DFT results

* amorphous Na2Si2O5, reaction Na-O + H2 → Na-H + H-O of one molecule with one Na-O bond, at one 2.34 Å bond picked for a low transition state and for a low product, with the attacked Na bonded to 4 O, and the leaving O to 1 Si and 3 Na at angles of 101°, 104° and 135° to the bond: PBE0-D3(BJ) on r2SCAN+rVV10 geometries (remark: not checked against measurements; a learned potential made the glass; the search is unsure in glasses with a metal) insertion energy of the intact molecule from the gas phase to a site beside the bond in the empty glass -0.17 eV